Calculated properties

compound & space group & system & theory & remark & result \\
\hline
Ba2GeSe2TeS & Pm & - & DFT-r2SCAN & - & computed band gap 1.6 eV \\
NbSnS4 & P-3m1 & Br incorporated on the S sublattice (next to 3 Nb), 1/16 substitution & LAK & doubtful: it includes the strain energy of another functional's geometry & substitution energy -0.9 eV \\
TiMoCo(010) slab & Ima2 & d_slab = 8.8 Å & EAM (force field) & - & surface energy 2.1 J/m2 \\
B4 ZnO(10-10) slab & - & d_slab = 5.7 Å & DFT-PBE & - & surface energy 0.8 J/m2 \\
ordered In0.5Al0.5P0.5As0.5(11-20) slab & R3m & d_slab = 4.1 Å & PBE+D3(BJ) & - & computed smallest direct gap 2.058 eV \\
HfZrSe4 & I-4m2 & - & DFT-PBEsol & - & volume 25 Å³/atom \\
SnBiSbTe4 & R3m & 2D form, 2 monolayers & rVV10 & doubtful & ionization energy 5.1 eV \\
rock-salt TiN & Fm-3m & (001) surface, 4.2 Å film & DFT-PBEsol & - & surface energy 1.6 J/m2 \\